Calculated properties

* Y2PtTe (space group R3m), (11-20) surface, 10.3 Å film: MVS work function φ 3.26 eV
* Pt2Ni5(001) surface (space group C2/m), 11.3 Å thin film: r2SCAN E_surf 2.44 J/m^2
* In6Sn (space group R-3), (10-10) surface, 8.1 Å film: r2SCAN (remark: doubtful: it includes the strain energy of another functional's geometry) E_surf 0.25 J/m^2
* ZrMoO4(110) surface (space group I41/amd), 3.5 Å thin film: MACE-MPA-0 (machine-learned potential) E_surf 0.87 J/m^2
* La2ScAlO6 (space group P21/c), Ge substituting for Al, 1 in 4: HSE06 computed largest eigenvalue gap in the neighborhood of the Fermi level 5.280 eV, computed energy gap between occupied and unoccupied states 0.000 eV
* Hg3Zn2Te5 (space group Cm), chlorine atom occupying a tellurium lattice site (site 4 of 5), sublattice concentration 1/15: PBEsol (remark: doubtful) ΔE_sub 0.26 eV
* In4AlP3Sb2(100) surface (space group I-4m2), 8.6 Å thin film: AM05 electron affinity χ 3.66 eV
* KNa2P(010) surface (space group Pmmn), 6.4 Å thin film: HSE06 electron affinity χ 2.01 eV
* La2C2N4O (space group C2/c), P substituting for O, 1 in 6: HSE06 computed largest eigenvalue gap in the neighborhood of the Fermi level 1.853 eV, computed energy gap between occupied and unoccupied states 1.853 eV, net spin magnetic moment per cell 1 μB, largest atomic spin magnetic moment 0.536 μB
* Fe5Rh, (100) surface slab, around 13 angstroms thick, outermost iron swapped out for nickel: HSE06 total magnetic moment per atom 2.18 μB per atom
* ScNiP(001) surface (space group Pnma), 10.5 Å thin film: HSE06 D(E) averaged from about 0.2 eV below to about 0.2 eV above E_F 0.319 states/eV per atom
* Mn2TiS4(110) surface (space group C2/m), 9.4 Å thin film: HSE03 (remark: doubtful) work function φ 5.18 eV